MgNi4Ga3 (space group R-3m) was studied in DFT-PBEsol, where its C33 equals 256.7 GPa, its C44 equals 42.76 GPa, its VRH Poisson's ratio equals 0.341, its longitudinal sound speed in the polycrystalline material equals 5.273 km s⁻¹, its polycrystalline shear wave velocity equals 2.592 km s⁻¹ and its Debye temperature (elastic) equals 376.5 K.

Within DFT-PBEsol, IrNi3CuAl5 (space group P4mm) is found to have a C33 of 221.2 GPa, a C44 of 123.2 GPa, a VRH Poisson's ratio of 0.291, a longitudinal sound speed in the polycrystalline material of 6.166 km s⁻¹, a polycrystalline shear wave velocity of 3.350 km s⁻¹ and a Debye temperature (elastic) of 482.0 K.

Ir1 La1 Sb1 (space group P-62m) was studied in DFT-PBEsol, where its C33 equals 168.8 GPa, its C44 equals 52.03 GPa, its VRH Poisson's ratio equals 0.337, its longitudinal sound speed in the polycrystalline material equals 3.970 km s⁻¹, its polycrystalline shear wave velocity equals 1.970 km s⁻¹ and its Debye temperature (elastic) equals 233.3 K.

Ga2 Pd1 Sr1 Zn1 (space group I-4m2) was studied in DFT-PBEsol, where its C33 equals 93.28 GPa, its C44 equals 17.51 GPa, its VRH Poisson's ratio equals 0.372, its longitudinal sound speed in the polycrystalline material equals 3.781 km s⁻¹, its polycrystalline shear wave velocity equals 1.705 km s⁻¹ and its Debye temperature (elastic) equals 212.0 K.

TiPt2Ga (space group P63/mmc) was studied in DFT-PBEsol, where its C33 equals 337.0 GPa, its C44 equals 35.35 GPa, its VRH Poisson's ratio equals 0.366, its longitudinal sound speed in the polycrystalline material equals 4.597 km s⁻¹, its polycrystalline shear wave velocity equals 2.112 km s⁻¹ and its Debye temperature (elastic) equals 282.5 K.

Within DFT (LDA), GaAlS3 (space group R3c) is found to have a C33 of 180.6 GPa, a C44 of 38.95 GPa, a largest normal-mode wavenumber at the simulation cell's Brillouin-zone center of 402.2 cm⁻¹, a VRH Poisson's ratio of 0.301, a longitudinal sound speed in the polycrystalline material of 6.691 km s⁻¹ and a polycrystalline shear wave velocity of 3.570 km s⁻¹.

Within DFT-PBEsol, In1 Pd8 (space group I4/mmm) is found to have a C33 of 231.9 GPa, a C44 of 83.86 GPa, a largest normal-mode wavenumber at the simulation cell's Brillouin-zone center of 198.4 cm⁻¹, a VRH Poisson's ratio of 0.368, a longitudinal sound speed in the polycrystalline material of 4.720 km s⁻¹ and a polycrystalline shear wave velocity of 2.155 km s⁻¹.

Br6 Cs1 Ge1 Sb1 (space group P312) was studied in DFT-PBEsol, where its C33 equals 11.80 GPa, its C44 equals 4.88 GPa, its VRH Poisson's ratio equals 0.360, its longitudinal sound speed in the polycrystalline material equals 2.120 km s⁻¹, its polycrystalline shear wave velocity equals 0.992 km s⁻¹ and its Debye temperature (elastic) equals 97.25 K.

Cu2 Sc2 Sn1 (space group P4/mbm) was studied in DFT-PBEsol, where its C33 equals 127.8 GPa, its C44 equals 68.93 GPa, its VRH Poisson's ratio equals 0.268, its longitudinal sound speed in the polycrystalline material equals 5.170 km s⁻¹, its polycrystalline shear wave velocity equals 2.909 km s⁻¹ and its Debye temperature (elastic) equals 372.0 K.

Within DFT-PBEsol, B1 Ir1 N1 Sr1 (space group P4/nmm) is found to have a C33 of 249.4 GPa, a C44 of 58.63 GPa, a VRH Poisson's ratio of 0.304, a longitudinal sound speed in the polycrystalline material of 5.148 km s⁻¹, a polycrystalline shear wave velocity of 2.733 km s⁻¹ and a Debye temperature (elastic) of 376.7 K.

Cu2 Ge1 Pd6 (space group P-62m) was studied in DFT-PBEsol, where its C33 equals 267.2 GPa, its C44 equals 54.19 GPa, its VRH Poisson's ratio equals 0.379, its longitudinal sound speed in the polycrystalline material equals 4.752 km s⁻¹, its polycrystalline shear wave velocity equals 2.100 km s⁻¹ and its Debye temperature (elastic) equals 293.4 K.

Within DFT-r2SCAN, ZrTi3C2S2 (space group P3m1) is found to have a C33 of 362.8 GPa, a C44 of 154.4 GPa, a VRH Poisson's ratio of 0.203, a longitudinal sound speed in the polycrystalline material of 8.439 km s⁻¹, a polycrystalline shear wave velocity of 5.152 km s⁻¹ and a Debye temperature (elastic) of 716.2 K.

Al1 C2 In1 V4 (space group P-6m2) was studied in DFT-PBEsol, where its C33 equals 313.5 GPa, its C44 equals 135.4 GPa, its VRH Poisson's ratio equals 0.209, its longitudinal sound speed in the polycrystalline material equals 7.472 km s⁻¹, its polycrystalline shear wave velocity equals 4.530 km s⁻¹ and its Debye temperature (elastic) equals 645.0 K.

Within DFT-PBEsol, Ga4 Mg1 Yb1 (space group P-6m2) is found to have a C33 of 98.77 GPa, a C44 of 49.65 GPa, a VRH Poisson's ratio of 0.254, a longitudinal sound speed in the polycrystalline material of 4.029 km s⁻¹, a polycrystalline shear wave velocity of 2.313 km s⁻¹ and a Debye temperature (elastic) of 288.8 K.

Within DFT-PBEsol, La2 Mg3 Zn3 (space group R3m) is found to have a C33 of 104.1 GPa, a C44 of 29.24 GPa, a VRH Poisson's ratio of 0.254, a longitudinal sound speed in the polycrystalline material of 4.288 km s⁻¹, a polycrystalline shear wave velocity of 2.462 km s⁻¹ and a Debye temperature (elastic) of 289.6 K.

Lu2BiO2 (space group I4/mmm) was studied in DFT-PBEsol, where its C33 equals 123.3 GPa, its C44 equals 24.79 GPa, its VRH Poisson's ratio equals 0.297, its longitudinal sound speed in the polycrystalline material equals 3.490 km s⁻¹, its polycrystalline shear wave velocity equals 1.875 km s⁻¹ and its Debye temperature (elastic) equals 235.3 K.

Within DFT-HSE06, Sc2AlN3 (space group I4/mmm) is found to have a C33 of 409.8 GPa, a C44 of 202.6 GPa, a VRH Poisson's ratio of 0.190, a longitudinal sound speed in the polycrystalline material of 10.38 km s⁻¹, a polycrystalline shear wave velocity of 6.422 km s⁻¹ and a Debye temperature (elastic) of 965.4 K.

Within DFT-PBEsol, C4 Hf1 Nb1 Ta2 (space group R3m) is found to have a C33 of 559.1 GPa, a C44 of 256.5 GPa, a VRH Poisson's ratio of 0.214, a longitudinal sound speed in the polycrystalline material of 6.963 km s⁻¹, a polycrystalline shear wave velocity of 4.201 km s⁻¹ and a Debye temperature (elastic) of 617.2 K.

Within DFT-PBEsol, In2 La1 Mg1 Zn1 (space group I-4m2) is found to have a C33 of 95.97 GPa, a C44 of 38.32 GPa, a VRH Poisson's ratio of 0.271, a longitudinal sound speed in the polycrystalline material of 4.004 km s⁻¹, a polycrystalline shear wave velocity of 2.245 km s⁻¹ and a Debye temperature (elastic) of 257.9 K.

Within DFT-PBEsol, La1 P1 Sc1 (space group I4/mmm) is found to have a C33 of 121.1 GPa, a C44 of 22.77 GPa and a VRH Poisson's ratio of 0.322.

Within DFT-PBEsol, Co1 Ir1 Ni2 Sc4 (space group R-3m) is found to have a C33 of 220.5 GPa, a C44 of 46.41 GPa, a VRH Poisson's ratio of 0.333, a longitudinal sound speed in the polycrystalline material of 5.256 km s⁻¹, a polycrystalline shear wave velocity of 2.631 km s⁻¹ and a Debye temperature (elastic) of 353.6 K.

Within DFT-PBEsol, Bi1 O1 S2 Te1 (space group P4/nmm) is found to have a C33 of 117.9 GPa, a C44 of 17.39 GPa, a VRH Poisson's ratio of 0.339, a longitudinal sound speed in the polycrystalline material of 4.112 km s⁻¹, a polycrystalline shear wave velocity of 2.027 km s⁻¹ and a Debye temperature (elastic) of 248.4 K.

Pt1 Ru2 Ti3 (space group P4/mmm) was studied in DFT-PBEsol, where its C33 equals 311.9 GPa, its C44 equals 80.73 GPa, its VRH Poisson's ratio equals 0.347, its longitudinal sound speed in the polycrystalline material equals 5.624 km s⁻¹, its polycrystalline shear wave velocity equals 2.721 km s⁻¹ and its Debye temperature (elastic) equals 373.2 K.

Within DFT-PBEsol, RhNi2Al3 (space group P4/mmm) is found to have a C33 of 237.5 GPa, a C44 of 123.2 GPa, a VRH Poisson's ratio of 0.297, a longitudinal sound speed in the polycrystalline material of 6.649 km s⁻¹, a polycrystalline shear wave velocity of 3.576 km s⁻¹ and a Debye temperature (elastic) of 515.9 K.